Computed values

According to RPBE on r2SCAN geometries, the recoil ejection of O from the surface of HfO₂(1̄11) (monoclinic, fluorinated, 18.3 F/nm²) (O bonded to 3 Hf atoms of the slab and 1.84 Å lower than the highest atom, initial velocity along the outward normal, 1.31 nm² supercell, T = 0 K) (remark: not checked against measurements) has an energy required to fully detach neutral O without re-optimisation of any atomic positions of 9.03 eV.
At the r2SCAN+rVV10 level, the etch step *Ga + *PH2 + HBr(g) → *Ga-Br + PH3(g) (HBr turning PH2 into PH3; once the site has reacted with 2 HBr) on bare GaP(110) (1.25 nm² cell) shows a length of the newly formed Ga-Br bond in the product of 2.27 Å.
At the DFT-r2SCAN level, an In atom (bonded to 6 O; 3.12 Å from the defect) at an O vacancy holding one H (charge +1; as H on metal; the missing O was bonded to 3 In; nearest metals In at 2.1 Å, In at 2.2 Å, In at 2.3 Å, In at 3.1 Å and In at 3.2 Å) in In₂O₃ in the amorphous state (remark: such values missed their lab check, which had only other elements; a learned potential made the glass) shows a ¹¹⁵In nuclear quadrupole coupling constant (C_Q) of -121 MHz and an EFG asymmetry parameter η of 0.51.
According to r2SCAN+rVV10//rev-vdW-DF2, the reaction Ni(CH2CHCH2)(Cp)* → Ni(cyclo[CCHCHCHCH])(CH2CHCH2)* + H* on Ni-terminated δ-Ni2Si(100) (axes b < a < c) precovered with 4.8 I per nm² (lateral cell area: 1.05 nm²) (remark: the same calculation in rev-vdW-DF2 missed its lab check on clean surfaces' barriers; the layer rearranges into a higher form than its reference, and a lower one may exist) has an ETS − EIS, with the adsorbed reactant as initial state of 1.39 eV and an ETS − E(gas-phase reactant) of 0.40 eV.
According to ωB97M-V//ωB97X-D3(BJ), gaseous YCl3(NMe3) (name: trichloro(trimethylamine)yttrium) has a proportion of Y 5s character in the extra electron's orbital in the optimised anion structure of 45 %, a proportion of Y 4d character in the extra electron's orbital in the optimised anion structure of 24 %, a fraction of the excess-electron orbital not spanned by the occupied free-atom shells at the anion equilibrium geometry of 24 % and a root-mean-square orbital radius r_rms of the excess electron (relaxed anion) of 2.5 Å.
At the DFT-r2SCAN level, V diffusion along the Σ7 (21-30)[0001] symmetric tilt grain boundary in hcp Ru (remark: this method missed its lab check) shows a Q = E_f + Em along [0001] (E_f = 0 if no defect must form) of 2.22 eV and a Q = E_f + Em along [45̄10] (E_f = 0 if no defect must form) of 3.52 eV.
At the DFT-HSE06 level, a Zn dopant on a La site in hexagonal lanthanum oxide (charge -2, spin 1/2, about Cs symmetry, nucleus: O with 4 La at 2.35 to 2.41 Å, 3.75 Å from the atom with the most spin) (remark: this charge is never the stable one) shows a l = 1 component of the spin population in the atom's PAW sphere of 0.016 electrons.
At the rev-vdW-DF2 level, SiH₄ on (CH₃)₃CN-precovered (2.4 nm⁻²) Si-terminated tetragonal MoSi₂(112) (lateral cell area: 1.65 nm²) shows a r(Si–H) within the adsorbate of 1.49 Å.
According to RPBE ΔSCF on r2SCAN+rVV10 geometries, a surface Si atom (bonded to Si and 4 Ti, and to W of the adsorbate; 0.1 Å below the adsorbate-free surface's top heavy atom; one of 2 alike) beside intact adsorbed WCl5 on bare, unpassivated (001) surface of the C54 polymorph of TiSi₂ (θ = 0.64 nm⁻²) (remark: its lab check passed, but had no case like this; the thin slab distorts; the surface is metastable, as it has a lower form; at best metastable, as a reacted form is lower) has a Si 2p3/2 binding energy (referenced to the Fermi level, calibrated to one measured line) of 99.25 eV and a Si 2p3/2 BE shift from the substrate signal of 0.17 eV.
According to r2SCAN+rVV10, boron nitride (BN) (P6₃/mmc) (layered hexagonal structure, uniaxial tension along [21̄1̄0], other stresses relaxed) (remark: past the first instability in r2SCAN+rVV10) has a separation of the boron–nitrogen neighbours most extended by the load at 25% applied tensile strain of 1.704 Å, a separation of the boron–nitrogen neighbours most extended by the load at 27.5% applied tensile strain of 1.733 Å, a separation of the boron–nitrogen neighbours most extended by the load at 30% applied tensile strain of 1.763 Å, a separation of the boron–nitrogen neighbours most extended by the load at 32.5% applied tensile strain of 1.793 Å, a separation of the boron–nitrogen neighbours most extended by the load at 35% applied tensile strain of 1.822 Å and a separation of the boron–nitrogen neighbours most extended by the load at 37.5% applied tensile strain of 1.851 Å.
At the DFT-HSE06 level, a Zn dopant on a Ga site complexed with a Mn dopant on a Ga site in gallium nitride (GaN) (charge +1, spin 1, about Cs symmetry, nucleus: Ga with 4 N at 1.93 to 2.02 Å, 3.2 Å from the atom with the most spin, mean of 2 alike) (remark: the isotropic part lacks core polarization) shows an isotropic hyperfine parameter a(⁶⁹Ga) of 26.2 MHz and an anisotropic part (A∥ − a_iso)/2 of the ⁶⁹Ga hyperfine interaction of 1.84 MHz.
According to PBEsol on r2SCAN geometries, vacancy-mediated migration of Hf in niobium nitride (NbN) (P6̄m2) (on the Nb sublattice, in a pair with one Nb vacancy) (remark: the same calculation in r2SCAN missed its lab check) has a diffusion activation energy at constant vacancy concentration of 2.83 eV.